Formula	Space group	Functional	Result
cubic SnP	-	PET-OMAD-S (machine-learned potential)	enthalpy of formation -0.07 eV per atom
ordered In0.75Al0.25N	Cmmm, #65	PET-MAD-S 1.6 (machine-learned potential)	V/N 11.5 A^3/atom